rutile germania in P4₂/mnm, tetragonal, V_{O} center, charge +1, spin 1/2, about C2v symmetry, nucleus: Ge with 5 O at 1.82 to 1.90 Å, with the most spin, mean of 2 alike | HSE06 hybrid DFT (remark: this charge is never the stable one; the isotropic part lacks core polarization) | principal ⁷³Ge hyperfine value (smallest in size): -178 MHz | principal ⁷³Ge hyperfine value (middle in size): -178 MHz | principal ⁷³Ge hyperfine value (largest in size): -198 MHz